Simulation summary

r2SCAN+rVV10 predicts that an antiparallel bilayer of HfSe2 in AbC CbA stacking (under a vertical pressure of 4 GPa, sites lettered from the bottom, anions in capitals) (remark: not checked against measurements) has an energy (enthalpy) change on going from AbC AcB to this stacking of 214.42 meV per unit cell and a d_int (distance between the layers' facing atomic planes) of 3.289 Å. HSE06-D3(BJ) on r2SCAN+rVV10 geometries gives an anti-aligned SnSe₂ bilayer with a lateral offset midway between those of AbC AcB and AbC BaC stacking (out-of-plane pressure of 8 GPa, stacking labeled bottom to top, anions in uppercase) (remark: not checked against measurements; sensitive to the layer spacing, which this method didn't relax) an energy (enthalpy) change on going from AbC AcB to this stacking of 115.52 meV per unit cell. optB86b-vdW gives an anti-aligned PtSe₂ bilayer with a lateral offset midway between those of AbC AcB and AbC BaC stacking (out-of-plane pressure of 2 GPa, stacking labeled bottom to top, anions in uppercase) (remark: not checked against measurements; sensitive to the choice of valence shells) an energy (enthalpy) change on going from AbC AcB to this stacking of 50.29 meV per unit cell and a d_int (distance between the layers' facing atomic planes) of 2.723 Å. r2SCAN+rVV10 gives an anti-aligned HfS₂ bilayer with a lateral offset midway between those of AbC AcB and AbC BaC stacking (out-of-plane pressure of 4 GPa, stacking labeled bottom to top, anions in uppercase) (remark: not checked against measurements) an energy (enthalpy) change on going from AbC AcB to this stacking of 33.40 meV per unit cell and a d_int (distance between the layers' facing atomic planes) of 2.798 Å. rev-vdW-DF2 gives bilayer SnS₂ in the antiparallel AbC CbA configuration (out-of-plane pressure of 4 GPa, stacking labeled bottom to top, anions in uppercase) (remark: not checked against measurements; sensitive to the choice of valence shells) an energy (enthalpy) change on going from AbC AcB to this stacking of 299.82 meV per unit cell and a d_int (distance between the layers' facing atomic planes) of 3.255 Å.